Calculated properties

Formula  Symmetry  System  Method  Remark  Result
monoclinic HfO$_{2}$  -  complex formed by a N-for-O substitution and a Si-for-Hf substitution, lowest-energy structure taken separately for each charge  r2SCAN meta-GGA  not checked against measurements  lowest principal value of the elastic dipole (positive if it expands the crystal) (charge +3, Fermi level at the valence band top) -8.3 eV; middle principal value of the elastic dipole (positive if it expands the crystal) (charge +3, Fermi level at the valence band top) 0.6 eV; highest principal value of the elastic dipole (positive if it expands the crystal) (charge +3, Fermi level at the valence band top) 2.0 eV
gas-phase reaction Ru(chd)(CO)2 + Si(OH)(CH3)(OSiH3)2 → RuH(OSi(CH3)(OSiH3)2)(chd)(CO)2  -  second reactant: a molecular model of a silanol beside a methyl; surface modeled: a low-k organosilicate; chd: 1,3-cyclohexadiene  PBE0-D3(BJ)//ωB97X-D3(BJ)  not checked against measurements; part of the path wasn't followed, so the barrier may be higher  activation enthalpy at 298 K (from separated reactants, singlet path) 66.5 kJ/mol
OH adsorbed on Si0.5Ge0.5(100)-(2×1), with one Cl on each dimer atom  -  coverage 0.82 per nm², intact  r2SCAN+rVV10  not checked against measurements; one random arrangement of the alloy; a bond of the surface opens  adsorption energy (negative if bound) -3.08 eV
bare Ir(111) surface  -  Si atom (in SiH; bonded to H, and to 3 Ir of the surface) of reacted SiH2I2 (split into SiH (on Ir), H (on Ir) and 2 × I (on Ir)), surface coverage 0.98 nm⁻²  RPBE ΔSCF on r2SCAN+rVV10 geometries  not checked against measurements; other products may be lower  core-level Si 2p3/2 binding-energy shift (relative to Si bonded to 2 H and 2 I in gaseous SiH2I2, after adding the adsorbate-free surface's work function) -2.89 eV
a-SiO$_{2}$ functionalized with OH at 4.1 groups/nm²  -  Cl atom (in Cl4HOSi2; bonded to Si; one of 4 alike) of the adsorbed product of the step O-Si(SiCl3)Cl2* + H2O → O-Si(SiCl3)Cl(OH)* + HCl (earlier: Si2Cl6 binds at O-H and loses Cl as HCl; SiCl3 = trichlorosilyl), surface coverage 0.69 nm⁻²  r2SCAN+rVV10  one small patch, and a learned potential made the glass; the surface is metastable, as it has a lower form; the product may have lower forms  bond length Cl-Si 2.03 Å; height above the adsorbate-free surface's top heavy atom 1.0 Å
zinc-blende InAs  F-43m  F-for-As substitution, best-case growth conditions for incorporation, μ_F = -3.79 eV and μ_As = -0.72 eV with the elemental standard states as zero  r2SCAN+rVV10 with HSE06 band edges  a lower state may be missing; not checked against measurements  formation energy with Fermi level at valence band top (charge +2) 0.89 eV; formation energy with Fermi level in mid gap 1.32 eV
association complex formed by Ti(CH$_{3}$)Cl$_{3}$ and AlH$_{3}$ in the gas phase before they exchange ligands to yield TiHCl$_{3}$ and AlH$_{2}$(CH$_{3}$)  -  spin-zero state  PW6B95-D3(BJ)//ωB97X-D3(BJ)  not checked against measurements  enthalpy at 298 K relative to the separated reactants -86.7 kJ/mol
C on S's site in free-standing monolayer SnS (puckered)  -  -  dielectric-dependent range-separated hybrid r2SCAN  an unsure charge correction; such values missed their lab check  transition level above valence band (+2/+1) 0.62 eV; transition level below conduction band (+2/+1) 2.47 eV; transition level relative to the vacuum level (+2/+1) -5.06 eV; transition level above valence band (-1/-2) 1.95 eV; transition level below conduction band (-1/-2) 1.13 eV; transition level relative to the vacuum level (-1/-2) -3.72 eV